First-principles data

Formula	Space group	Case	Method	Remark	Result
amorphous InGaZnO4	-	Zn atom (bonded to 3 O and 1 H; to 4 O without the defect; 1.88 Å from the defect) at an O vacancy holding one H (charge +1; as H on metal; the missing O was bonded to 1 In and 3 Zn; nearest metals Zn at 1.9 Å, Zn at 2.0 Å, In at 2.0 Å, Zn at 2.8 Å and Zn at 3.3 Å)	DFT-r2SCAN	such values missed their lab check; a learned potential made the glass; includes a lasting rearrangement of the glass	⁶⁷Zn quadrupolar coupling constant C_Q -23.0 MHz; quadrupole asymmetry parameter η 0.83
gaseous SnFCl2	-	name: dichlorofluorotin	binary-encounter-Bethe (BEB) theory on Hartree-Fock orbitals with an ωB97M-V threshold	not checked against measurements	electron impact energy at maximum σ_ion 75 eV
HNMe2 adsorbed on GaN(0001), with OH on three in four of the top Ga atoms and H2O on the rest	-	not dissociated, surface concentration 0.95E14 cm-2	r²SCAN+rVV10	the slab has an unscreened polarization field; the surface is metastable, as it has a lower form; at best metastable, as a reacted form is lower in r2SCAN+rVV10	shortest donor-H-to-acceptor distance in O-H···N hydrogen bonds from the surface 1.67 Å; maximum change in C–H bond length upon adsorption -0.014 Å
Mg4Ir7As6	Im-3m	at the r2SCAN equilibrium geometry	HSE06 + Boltzmann transport with a constant mean free path	the same calculation in r2SCAN missed its lab check	Hall carrier concentration n_H at 295 K (from the magnitude of the mean R_H) 0.973 ×10²² cm⁻³; Hall-effect mobility at 295 K per nm of carrier mean free path 2.21 cm² V⁻¹ s⁻¹
pristine W(110)	-	reaction Hf(NMe2)4 → C8H23HfN4* + H* (by C-H scission; Hf(NMe2)4 = tetrakis(dimethylamido)hafnium) at a full inhibitor layer of butylamine (bound by BuNH2 → C4H10N* + ½ H2; 6.1 per nm²), less one molecule per cell,, 1.48 nm² supercell, gas pressure 10 Pa	transition-state theory on optB88-vdW//r²SCAN+rVV10	not checked against measurements; from a constrained structure, not a true saddle; with estimated vibrations	Arrhenius activation energy referenced to the adsorbed state at 250 °C 5.24 eV; base-10 logarithm of the unimolecular rate constant from the adsorbed state in s⁻¹ at 250 °C -42.0; log10 of the reaction probability at 250 °C -54.2
Mg substituting for B in free-standing single-layer h-BN	-	-	rev-vdW-DF2	depends on the cell's size; not checked against measurements	formation energy when neutral (from hcp Mg and α-B) 5.45 eV
gas-phase dissociation SiEt(NMe2)2 → Si(NMe2)2 + C2H5	-	-	ωB97M-V//ωB97X-D3(BJ)	not checked against measurements	dissociation energy at 0 K 1.48 eV
CH3CH(CH3)NH2* → CH3CH(CH3)NH* + H* on the Al-terminated θ-CuAl2(001) surface	-	-	optB88-vdW//rev-vdW-DF2	not checked against measurements	reaction energy at infinite separation of the adsorbed species -0.47 eV
cubic Y2O3	Ia-3	Sn substitutional on Y (Sn_Y), 8a site, CN = 6 (O), d_avg = 2.28 Å	DD-RSH-CAM	this method missed its lab check	upper limit of the stable charge-state range 1 e
tetragonal SrTiO3	I4/mcm	Al on Ti's site, charge +1, spin 1, about C1 symmetry, nucleus: Ti with 6 O at 1.84 to 2.14 Å, 2.14 Å from the atom with the most spin, mean of 2 alike	PBEsol on HSE06 geometries	some of the distortion may be the host's own	isotropic part of the ⁴⁷Ti hyperfine tensor 0.87 MHz; anisotropic HFCC b(⁴⁷Ti) in A∥ = A_iso + 2b -0.04 MHz; ⁴⁷Ti quadrupolar coupling constant 8.17 MHz; Voronoi spin population of the atom -0.016 electrons
Co(CO)3(NO)* dissociation to Co(CO)2(NO)* and CO* on Si-precovered, Si-terminated CoSi2(111) (16.1 added atoms/nm²)	-	periodic surface cell of 1.12 square nanometres	RPBE//rev-vdW-DF2	it binds differently on the clean surface; the clean surface's value is doubtful	ΔE_TS relative to the clean surface (gas-phase reference for both) 0.50 eV
Ga substituting for Zn at the 180° domain wall on (10-10) in wurtzite ZnO	-	zigzag-type IDB*, defect charge state +1, defect coverage of one per 101 Å² of wall, planar wall displacement	r²SCAN on r²SCAN+rVV10 geometries	not checked against measurements; uncorrected for its images' field, which can attract the wall	energy barrier for the domain wall to step through the defect in the easier direction 1.401 eV; E_a for the wall step through the defect, harder direction 1.538 eV; overall DW propagation barrier across the defect site (easier direction) 1.567 eV; overall DW propagation barrier across the defect site (harder direction) 1.583 eV
zinc blende GaN with Be on 4.17% of the cation sites and O on 4.17% of the anion sites	-	stress-free, one quasi-random Ga46Be2N46O2 cell	r²SCAN+rVV10	not checked against measurements	a lattice parameter 4.470 Å
gaseous MoS⁻	-	sextet, anion of: molybdenum monosulfide	B2GP-PLYP-D3(BJ)//ωB97X-D3(BJ)	the quartet is spin-contaminated, so the true gap may differ much	electronic energy of the quartet relative to the sextet 0.42 eV
hydrogen-covered Si(001)-(2×1) surface, apart from the reaction site, with one phosphorus atom in the nearest equivalent top-layer site that has no bond to the reaction site	-	reaction SiHCl3(g) → SiHCl2* + Cl* (dissociative adsorption) at the two atoms of one dimer (bare Si and bare Si), P not H-terminated, 2.36 nm² slab cell	r²SCAN+rVV10	not checked against measurements	binding energy before reaction (negative if bound) -0.38 eV; ΔE_rxn from the separated reactants to the product -2.42 eV
a-Al2O3 with an OH site density of 7.2 sites/nm²	-	reaction [C5H7O2]* + Hf(NMe2)4 → NMe2* + [C5H7O2]Hf(NMe2)3* (Hf(NMe2)4 = tetrakis(dimethylamido)hafnium) at a full inhibitor layer of acetylacetone (enol) (bound by Hacac + OH* → C5H7O2* + H2O; 3.6 per nm²), 1.11 nm² periodic slab model	HSE06-D3(BJ)//r²SCAN+rVV10	not checked against measurements; a higher saddle may lie on the way; from a constrained structure, not a true saddle; one patch of a glass that a learned potential made; the slab has a lower form	transition-state level, with the zero of energy at the separated reactants 0.95 eV; barrier height measured from the adsorbed state 1.69 eV
WSi2	I4/mmm	slip by 1/2[1-11] on the (110) plane, 2.20 Å between the planes across the cut, 3% out-of-plane compressive strain, constant-stress enthalpy including the work done against the normal load	PBEsol on r²SCAN geometries	not checked against measurements	unstable stacking fault energy γ_usf with relaxation only normal to the slip plane 2664 mJ/m²
gas-phase dissociative electron attachment e⁻ + Ti(C5Me5)(OMe)2 → Ti(C5Me5)(OMe) + OCH3⁻	-	-	B2GP-PLYP-D3(BJ)//ωB97X-D3(BJ)	not checked against measurements	thermodynamic threshold (T = 0 K) 3.08 eV
NbReSi	P-62m	at the r2SCAN equilibrium geometry	LAK + Boltzmann transport with a constant mean free path	not checked against measurements	transverse orbital magnetoresistance Δρ/ρ at Bλ = 100 T nm (averaged over three axes) 2.0 %; transverse orbital magnetoresistance Δρ/ρ at Bλ = 1000 T nm (averaged over three axes) 53 %; orbital magnetoresistance with field parallel to current (average of three axes, B times mean free path = 100 T nm) 1.0 %; orbital magnetoresistance with field parallel to current (average of three axes, B times mean free path = 1000 T nm) 21 %
α-quartz GeO2	P3121	Ru on Ge's site	r²SCAN with HSE06 band edges	such peaks were too low in GaN	luminescence band maximum for radiative capture of a hole by the defect with charge 0 2.06 eV
gas-phase reaction Al(CH3)3 + SiH3NHSiH3 → Al(N(SiH3)2)(CH3)2 + CH4	-	second reactant: a molecular model of an imide bridge; surface modeled: silicon nitride	ωB97M-V//ωB97X-D3(BJ)	not checked against measurements	enthalpy change of the reaction at 298 K -115.7 kJ/mol; reaction Gibbs free energy (T = 100 °C, p = 1 bar) -101.7 kJ/mol; reaction Gibbs free energy (T = 200 °C, p = 1 bar) -98.3 kJ/mol; reaction Gibbs free energy (T = 300 °C, p = 1 bar) -94.9 kJ/mol; reaction Gibbs free energy (T = 400 °C, p = 1 bar) -91.6 kJ/mol
B-doped anatase TiO2 with 1 B on the Ti sublattice and 1 H at interstitial sites per 8 f.u.	-	stress-free P1 cell, most stable atomic arrangement found, axes from the ideal anatase lattice (a ≤ b), evaluated for a single domain at 0 K with strain clamped	r²SCAN+rVV10 with PBEsol's Born charges and ε∞	this method missed its lab check; the cell is polar, so this may be a frozen ferroelectric's response	lowest eigenvalue of ε(0) 19.6; middle eigenvalue of ε_static 46.0; ε_static (largest eigenvalue) 53.0
the gas-phase dissociative ionization e⁻ + GeMe3(O2CH) → GeMe3 + O2CH⁺ (rearranged) + 2 e⁻	-	-	ωB97M-V//ωB97X-D3(BJ)	not checked against measurements	thermodynamic threshold (T = 0 K) 12.06 eV
gas-phase reaction WF5(OH) → WF4(OH) + F	-	-	PBE0-D3(BJ)	-	reactant W-F distance to the leaving group 1.850 Å; sum of Wiberg-Mayer bond orders to the leaving ligand 0.78; k_rel (relaxed force constant) of the bond undergoing dissociation 453 N/m; q_Bader(LG), reactant (LG = leaving group) -0.62 e; D_e (frozen fragment geometries) 580 kJ/mol